{"compound": "HfZrTiSiO8", "space_group": "Imm2", "method": "hybrid DFT (HSE06)", "remark": "doubtful: it includes the strain energy of another functional's geometry", "enthalpy of mixing ΔH_mix from the Imm2 end members HfZrTi2O8 and HfZrSi2O8 [meV atom⁻¹]": 2.479}